Computed values

Compound & Case & Method & Remark & Result \\
\hline
a-InGaZnO4 obtained at a quenching rate of 3 K ps⁻¹ & O atom (neighbours Ga at 1.83 Å (which has 4 O), Zn at 2.01 Å (4 O), Zn at 2.05 Å (5 O), Zn at 2.30 Å (5 O)), pristine, quenched model 8, 1 eV broadening, energies calibrated against the measured ZnO peak & LAK with a full core hole on r2SCAN geometries & not checked against measurements; a learned potential made the glass & O K-edge absorption cross section at the 1st of 4 peaks 1.13 Mb; X-ray absorption cross-section σ at the 2nd of 4 O K-edge peaks 0.91 Mb; photoabsorption cross-section σ at the 3rd of 4 O K-edge peaks 0.63 Mb; O K-edge absorption cross section at the 4th of 4 peaks 0.58 Mb \\
amorphous Ga-Zn oxide (Ga:Zn = 5:1) & O atom (neighbours Ga at 1.82 Å (which has 4 O), Ga at 1.86 Å (3 O), Zn at 1.95 Å (3 O); 2.93 Å from the defect) at an O vacancy (charge 0; the missing O was bonded to 3 Ga; nearest metals Ga at 1.4 Å, Ga at 1.6 Å, Ga at 2.6 Å, Ga at 3.3 Å and Ga at 3.3 Å), 1 eV broadening, energy scale calibrated to ZnO's measured peak & r2SCAN with half a core hole & not checked against measurements; a learned potential made the glass; includes a lasting rearrangement of the glass & O K-edge absorption cross section at the 1st of 3 peaks 0.90 Mb; X-ray absorption cross-section σ at the 2nd of 3 O K-edge peaks 1.26 Mb; photoabsorption cross-section σ at the 3rd of 3 O K-edge peaks 0.81 Mb \\
amorphous In-Ga oxide (In:Ga = 2:1) & O atom (neighbours Ga at 1.93 Å (which has 5 O), In at 2.11 Å (6 O), In at 2.18 Å (5 O); 1.87 Å from the defect) at an O vacancy (charge +2; the missing O was bonded to 3 In and 1 Ga; nearest metals Ga at 2.1 Å, In at 2.2 Å, In at 2.6 Å, In at 2.6 Å and Ga at 3.3 Å), 1 eV broadening, energy scale calibrated to ZnO's measured peak & r2SCAN with half a core hole & not checked against measurements; a learned potential made the glass & O K-edge absorption cross section at the 1st of 4 peaks 1.22 Mb; X-ray absorption cross-section σ at the 2nd of 4 O K-edge peaks 0.86 Mb; photoabsorption cross-section σ at the 3rd of 4 O K-edge peaks 0.66 Mb; O K-edge absorption cross section at the 4th of 4 peaks 0.45 Mb \\
amorphous In-Ga oxide (In:Ga = 1:5) & O atom (neighbours Ga at 1.81 Å (which has 4 O), Ga at 1.84 Å (4 O), In at 2.25 Å (6 O)), defect-free, quenched sample 8, 1 eV broadening, energy scale calibrated to ZnO's measured peak & r2SCAN with half a core hole & not checked against measurements; a learned potential made the glass & O K-edge peak absorption cross section (single peak) 1.35 Mb \\